crystal & space group & case & functional & remark & result \\
\hline
Mg$_3$TeO$_6$ & R3, no. 146 & self-localized electron & r²SCAN & - & trapping energy E$_{trap}$ 0.63 eV; level position below the CBM 2.27 eV; energy cost of the lattice distortion 1.64 eV; activation energy for hopping 0.61 eV \\
bulk 2H-WS$_2$ & - & Ta hopping between interstitial positions, neutral, unpaired electrons: 5 & HSE & If the spin changes on the way, to 1 unpaired electrons, the barrier in r2SCAN could be as low as 1.19 eV; If the spin changes on the way, to 1 unpaired electrons, the barrier in HSE06 could be as low as 1.63 eV; If the spin changes on the way, to 3 unpaired electrons, the barrier in r2SCAN could be as low as 1.25 eV; If the spin changes on the way, to 3 unpaired electrons, the barrier in HSE06 could be as low as 1.65 eV & ΔE$_m$ for migration in the (0 0 1) plane 2.25 eV \\
HfMn6Sn6 & P6/mmm & dilute Si solute & r²SCAN & it replaces Sn; with a chemical potential of 0.0 eV for the replaced atom & enthalpy of solution from the pure element -0.44 eV \\
YSc$_2$In$_3$Te$_6$ & C2/m, no. 12 & (10$\bar{1}$) surface plane, outermost layer 2 Te, subsurface Te & r²SCAN+rVV10 & - & E$_{surf}$ 0.41 J/m2 \\